| formula | symmetry | case | functional | remark | result |
|---|---|---|---|---|---|
| NiGaSn | I4/mmm | neutral Ni vacancy | DFT (r2SCAN) | - | change of the net moment by a vacancy 0.00 μB |
| cubic Ca₂Sn | - | (111) slab | r2SCAN+rVV10 | - | ionization potential 3.11 eV |
| tetragonal InSn₂Bi | I4̄2d | - | DFT (PBEsol) | with most of the surface rearranged | mean surface energy of the equilibrium shape 0.308 J/m²; share of the equilibrium shape on its main form of face 93 %; flatness of the equilibrium shape 1.03; elongation of the equilibrium shape 1; sphericity of the equilibrium shape 0.87; formation energy of a 5 nm particle 0.218 eV per atom |
| SrLaTa2O3N3 | Pc | - | r2SCAN+rVV10 | - | formation energy -2.53 eV/atom |
| tetragonal PrNb₂Ir₂ | I4/mmm | (103) slab | DFT (r2SCAN) | - | work function 3.41 eV |
| Nb6V7 | R-3m | - | DFT (r2SCAN) | - | magnetic moment 0.00 μB/atom |
| chalcopyrite LiInTe₂ | - | - | r2SCAN+rVV10 | - | elongation of the equilibrium shape 1.12; flatness of the equilibrium shape 1; share of the equilibrium shape on its main form of face 45 %; mean surface energy of the equilibrium shape 0.45 J/m²; formation energy of a 5 nm particle -0.629 eV per atom; sphericity of the equilibrium shape 0.93 |
| monoclinic Gd₃AlTa₁₂O₃₆ | Cm | - | DFT (r2SCAN) | - | formation energy -3.21 eV/atom |